With r2SCAN, we obtain for interstitial C at the coincidence heterointerface joining Si-terminated NiSi2(111) to N-terminated TiN(111) (area per solute 0.88 nm², supercell with 7:12 surface cells, rotation angle 10.9°, in-plane strains in TiN of -2.8% and -2.8%) (remark: this method missed its lab check; an idealized interface, with no sites tried inside the TiN; the conductor would break within itself first; the fracture surfaces are metastable) a Rice-Wang change in the work of separation per solute atom (negative if embrittling) (solute on the TiN fracture surface) of -1.04 eV and a change in the work of separation per area (solute on the TiN fracture surface) of -0.19 J/m².
With RPBE, we obtain for Ar at the (10-11)[1-210] symmetric tilt grain boundary of hcp Ru (Γ = 1/0.66 atoms/nm²) (remark: only its sign in r2SCAN was checked against measurements) a Rice-Wang change in the work of separation per solute atom (negative if embrittling) (solute left where the cleavage finds it) of -6.82 eV.